DFT results

When the 197Au Mössbauer spectrum of ScAu2Zn2Ga (P-3m1) is calculated with r²SCAN, the quadrupole splitting (QS) at the Au site is 1.86 mm/s, the electric field gradient Vzz at Au is 17.5 ×10²¹ V/m² and the ηQ(Au) is 0.00. We ran r²SCAN on PtAuZn4 (C2/m, monoclinic) and found that its electric field gradient Vzz at Pt is 12.9 ×10²¹ V/m², its ηQ(Pt) is 0.04, its electric field gradient Vzz at Au is 15.1 ×10²¹ V/m², its ηQ(Au) is 0.10, its absolute value of the nuclear quadrupole coupling constant of gold is 200 MHz and its highest Au NQR frequency is 100 MHz. When a Ni atom occupying a Ta lattice site (Ni_Ta) in Ba3CdTa2O9 (P-3m1, trigonal) (in the growth that favours it most) is calculated with r2SCAN with HSE06 band edges, the charge-state +2 formation energy (EF at the VB maximum) is 0.42 eV. When the LiAlO2(100) (γ-LiAlO2 structure)/Mo(110) interface is calculated with r2SCAN+rVV10 (remark: this method failed a lab check: a work of adhesion's change between two substrates), the interface separation energy is 1.48 J m-2 and the W_adh (upper limit 2 × metal surface energy) is 1.48 J m-2. When Si0.4Al0.36La0.24O1.7 glass is calculated with r2SCAN+U with HSE06's shift (remark: a learned potential made the glass), the calculated Tauc bandgap Eg is 6.205 eV and the real part of the refractive index at 633 nm is 1.712. When BaPt2GeSb (P21/m, monoclinic) is calculated with r²SCAN, the stiffness coefficient c44 is 31.9 GPa, the stiffness coefficient c15 is 3.9 GPa and the stiffness coefficient c25 is -5.4 GPa. We ran r²SCAN on CuMnGaSe3 (Cm, monoclinic) and found that its Cu RMS displacement per axis at 298 K is 0.139 angstrom, its Mn RMS displacement per axis at 298 K is 0.123 angstrom, its Ga RMS displacement per axis at 298 K is 0.108 angstrom and its Se RMS displacement per axis at 298 K is 0.107 angstrom. We ran r²SCAN on Ni2In on GaN(000-1) and found that its interfacial energy is 1.39 J m-2.